reaction Ru(PhEt)(chd)* + O* → Ru(cyclo[CH2CHCHCHCHCH])(PhEt)* + OH* on Ru(0001), PhEt: ethylbenzene, chd: 1,3-cyclohexadiene; harmonic transition-state theory on RPBE//rev-vdW-DF2; log10 of the forward rate constant in site⁻¹ s⁻¹ at 200 °C and unit coverages: -5.9; log10 of the forward rate constant in site⁻¹ s⁻¹ at 300 °C and unit coverages: -2.6; log10 of the forward rate constant in site⁻¹ s⁻¹ at 400 °C and unit coverages: -0.2; log10 of the backward rate constant in site⁻¹ s⁻¹ at 300 °C and unit coverages: -5.3